First-principles data

| Compound | Symmetry | Case | Method | Result |
|---|---|---|---|---|
| MgAu2Hf | P4/mmm | - | SevenNet-l3i5 (machine-learned potential) | elastic stiffness constant C44 27.76 GPa; VRH Poisson's ratio 0.416; longitudinal acoustic velocity (polycrystalline average) 3.138 km s⁻¹; polycrystalline transverse sound velocity 1.192 km s⁻¹; ΘD (elastic) 150.9 K |
| SnIn2TeO8 | Cmmm | at p = 2 GPa | HSE | first-shell Sn bond distance (max.) 2.137 Å; (V − V0)/V0 -1.126 % |